Simulation summary

DFT-PBEsol predicts that C interstitial at the coincidence-site-lattice interface between RuAl(110) and O-terminated α-SiO2(0001) (quartz) (one solute atom per 1.26 nm², matched at 10:6 surface cells, rotated by 0°, SiO2 strained by 1.1% and -1%) (remark: not checked against measurements; an idealized interface, with no sites tried inside the SiO2; the partner has distorted; the interface was relaxed in a higher electronic state) has an interstitial segregation energy from bulk RuAl at the lowest-energy segregation site (negative if exothermic) of -0.64 eV.